La3Rh2Cu2Si4 (space group Immm)
functional: DFT-r2SCAN
average Bader volume of La: 21.5 Å³
average Bader volume of Rh: 19.2 Å³
average Bader volume of Cu: 18.1 Å³
average Bader volume of Si: 18.6 Å³

Sc5AgIn4 (space group P4/mmm)
functional: DFT-r2SCAN
average Bader volume of Sc: 13.5 Å³
average Bader volume of Ag: 26.6 Å³
average Bader volume of In: 31.2 Å³

Ca5Mg2 (space group R-3m)
functional: DFT-r2SCAN
average Bader volume of Ca: 23.4 Å³
average Bader volume of Mg: 67.8 Å³

Au5Y (space group F-43m)
functional: DFT-r2SCAN
average Bader volume of Y: 15.1 Å³
average Bader volume of Au: 20.3 Å³

Mn3Cs2Te4 (space group Ibam)
functional: r2SCAN+rVV10
average Bader volume of Cs: 38.4 Å³
average Bader volume of Mn: 16.3 Å³
average Bader volume of Te: 46.8 Å³

C10H15ClN4O4 (space group P21)
functional: r2SCAN+rVV10
average Bader volume of C: 7.4 Å³
average Bader volume of H: 5.8 Å³
average Bader volume of O: 14.8 Å³
average Bader volume of N: 11.0 Å³
average Bader volume of Cl: 30.3 Å³

NaBaGaS3 (space group Pnma)
functional: DFT-r2SCAN
average Bader volume of Na: 9.9 Å³
average Bader volume of Ba: 27.1 Å³
average Bader volume of Ga: 12.6 Å³
average Bader volume of S: 33.9 Å³

RhRu2Ti3 (space group P4/mmm)
functional: DFT-r2SCAN
average Bader volume of Ti: 9.2 Å³
average Bader volume of Ru: 19.8 Å³
average Bader volume of Rh: 19.7 Å³

Ba3CaBi2O9 (space group Immm)
functional: DFT-r2SCAN
average Bader volume of Ba: 23.9 Å³
average Bader volume of Ca: 10.7 Å³
average Bader volume of Bi: 12.1 Å³
average Bader volume of O: 14.6 Å³

La6As2SeS3 (space group C2/m)
functional: r2SCAN+rVV10
average Bader volume of La: 22.9 Å³
average Bader volume of As: 33.9 Å³
average Bader volume of Se: 32.6 Å³
average Bader volume of S: 29.1 Å³

ZrSiSb (space group P4/nmm)
functional: DFT-r2SCAN
average Bader volume of Zr: 14.6 Å³
average Bader volume of Si: 19.8 Å³
average Bader volume of Sb: 26.8 Å³

Zr6HfMg (space group P4/mmm)
functional: DFT-r2SCAN
average Bader volume of Mg: 7.0 Å³
average Bader volume of Hf: 25.5 Å³
average Bader volume of Zr: 25.1 Å³